Simulation summary

formula; system; functional; remark; C 1s core-level binding energy (CLBE, from the surface's pre-adsorption vacuum level, aligned to one measured peak) [eV]
hydroxylated α-Al₂O₃(0001) termination with 15.3 μ-OH/nm²; "C atom (in a molecule with no bond to the surface; bonded to 3 H and N; one of 4 alike) of intact adsorbed SiMe2(NMe2)2, adsorbate coverage of 0.73 per nm²"; HSE06 ΔSCF on r²SCAN+rVV10 geometries; its lab check passed, but had no case like this; 290.27
(101) face of alpha-cristobalite SiO₂ with 2.4 O-bound trimethylsilyl groups and 2.4 OH groups per square nanometre; "C atom (in a molecule with no bond to the surface; bonded to 2 C and Si) of intact adsorbed SiPh(OMe)3, adsorbate coverage of 0.61 per nm²"; PBEsol ΔSCF on r²SCAN+rVV10 geometries; "its lab check passed, but had no case like this; one of several forms of this termination"; 289.52